Computed values

According to DFT (PBEsol), orthorhombic Al2BaS4 in Cccm has an average electron effective mass of 0.73 m_0. According to v2-sregTM, the tetragonal IrRuCaSi2(1 0 0) surface in I-4m2 (6.2-Å-thick slab) has an electron work function of 4.3 eV.